{"formula": "amorphous SiO2 with 4.1 OH/nm²", "case": "tetrakis(dimethylamido)hafnium adsorbed on a full inhibitor layer of butyl(dimethylamino)dimethylsilane (bound by SiMe2(nBu)(NMe2) + H* → SiC6H15* + C2H7N; 2.1 per nm²), 1.45 nm² surface unit cell", "xc": "transition-state theory on optB88-vdW//r²SCAN+rVV10", "remark": "not checked against measurements; one patch of a glass that a learned potential made; the slab has a lower form; with estimated vibrations", "kB T² d ln k_des/dT for molecular desorption at 250 °C [eV]": 1.06, "common logarithm of k_des in s⁻¹ for the molecularly adsorbed species leaving intact at 150 °C": 6.5, "common logarithm of k_des in s⁻¹ for the molecularly adsorbed species leaving intact at 250 °C": 8.9, "common logarithm of k_des in s⁻¹ for the molecularly adsorbed species leaving intact at 350 °C": 10.5}